- α-Ta (100)/triclinic HfZrO4 (001) [baddeleyite (001)]: r2SCAN+rVV10 with HSE06 band edges (remark: this method failed a lab check: a barrier's change between two metals on one substrate) n-type Schottky barrier height 1.17 eV, p-type Schottky barrier height 4.20 eV
- WC-type MoP (0001)/triclinic Ca2V2O7 (001), fit 3: r2SCAN+rVV10 with HSE06 band edges (remark: this method failed a lab check: a barrier's change between two metals on one substrate) n-type Schottky barrier height 0.738 eV, p-type Schottky barrier height 3.77 eV
- Ga (010)/ML ZrS2: r2SCAN+rVV10 with HSE06 band edges (remark: this method failed a lab check: a barrier's change between two contacts, against spectra) n-type Schottky barrier height 0.375 eV, p-type Schottky barrier height 1.61 eV
- cubic LaNi2 (110)/cubic AlAs (110): r2SCAN+rVV10 with HSE06 band edges (remark: this method failed a lab check: a barrier's change between two metals on one substrate) n-type Schottky barrier height 0.858 eV, p-type Schottky barrier height 1.12 eV
- hexagonal C (0001)/monoclinic HfSe3 (001): r2SCAN+rVV10 with HSE06 band edges (remark: this method failed a lab check: a barrier's change between two metals on one substrate) n-type Schottky barrier height 0.298 eV, p-type Schottky barrier height 0.529 eV
- CsCl-type NdCd (110)/hexagonal BN (0001): r2SCAN+rVV10 with HSE06 band edges (remark: this method failed a lab check: a barrier's change between two metals on one substrate; 4f levels left out) n-type Schottky barrier height 0.997 eV, p-type Schottky barrier height 4.52 eV
- cubic NbN (100)/anti-PbCl2-type Cs2S (001): r2SCAN+rVV10 with HSE06 band edges (remark: this method failed a lab check: a barrier's change between two metals on one substrate) n-type Schottky barrier height 1.14 eV, p-type Schottky barrier height 2.08 eV
- L12 ScRh3 (111)/hexagonal AgCoO2 (0001): r2SCAN+rVV10 with HSE06 band edges (remark: this method failed a lab check: a barrier's change between two metals on one substrate) n-type Schottky barrier height 1.49 eV, p-type Schottky barrier height 1.31 eV